Simulation summary

aqueous cleavage of the Si-C bond of Si(OH)3-CH2SiH3 (a cluster model of SiC or SiCO) by water (helped by ethylenediamine), 3 further explicit waters, etchant at 1 mol/L, associative path; ωB97M-V/C-PCM//B3LYP-D4 (remark: this method missed its lab check; the change with temperature is unreliable); log10 of the Eyring rate per bond in s⁻¹ (80 °C, 1 mol/L of etchant): -5.8